Calculated properties

| Formula | Space group | System | Functional | Density of states within about 0.2 eV of the Fermi energy [states/eV per atom] | Elastic strain energy [meV atom⁻¹] | avg. in-plane stress (+ = tension) [GPa] |
|---|---|---|---|---|---|---|
| Hg2PBr | R3m | +1.5% equibiaxial strain in (0001) | DFT-LDA | 0.106 | 4.277 | 1.639 |